With r2SCAN meta-GGA, we obtain for the strontium scandium rhodium oxide Sr2ScRhO6 [Fm-3m] a Drude plasma energy ħΩ_p of 2.07 eV, an rms band velocity at the Fermi level of 2.63 ×10⁵ m/s, a resistivity–mean free path product (ρλ) of 32.5 ×10⁻¹⁶ Ω m² and a charge-current spin polarization P_j of -100 %.
Calculations on the La-Pd-Au-Al compound LaPdAuAl2 [P4/nmm] with r2SCAN meta-GGA yield a Drude plasma energy ħΩ_p of 4.28 eV, an rms band velocity at the Fermi level of 5.08 ×10⁵ m/s, a resistivity–mean free path product (ρλ) of 14.4 ×10⁻¹⁶ Ω m², a lowest plasma frequency ω_p of 2.67 eV, a maximum plasma frequency of 4.89 eV and a ρλ product along the best axis of 10.9 ×10⁻¹⁶ Ω m².
With r2SCAN meta-GGA, we obtain for ScMgAg [I4mm] a Drude plasma energy ħΩ_p of 5.28 eV, an rms band velocity at the Fermi level of 5.70 ×10⁵ m/s, a resistivity–mean free path product (ρλ) of 10.5 ×10⁻¹⁶ Ω m², a lowest plasma frequency ω_p of 5.27 eV, a maximum plasma frequency of 5.28 eV and a ρλ product along the best axis of 10.4 ×10⁻¹⁶ Ω m².
Calculations on La3Mg3IrAu2 [P-62m] with r2SCAN meta-GGA yield a Drude plasma energy ħΩ_p of 3.67 eV, an rms band velocity at the Fermi level of 4.06 ×10⁵ m/s, a resistivity–mean free path product (ρλ) of 15.5 ×10⁻¹⁶ Ω m², a lowest plasma frequency ω_p of 3.18 eV, a maximum plasma frequency of 4.49 eV and a ρλ product along the best axis of 10.7 ×10⁻¹⁶ Ω m².